Crystal & Symmetry & Functional & Remark & Energy of formation [eV per atom] \\
\hline
tetragonal ordered Zn$_{0.5}$Mg$_{0.5}$S & P4/mmm, #123 & r2SCAN & - & -1.18 \\
monoclinic SnCdS$_{2}$ & C2, #5 & HSE06 & doubtful: it includes the strain energy of another functional's geometry & -0.49 \\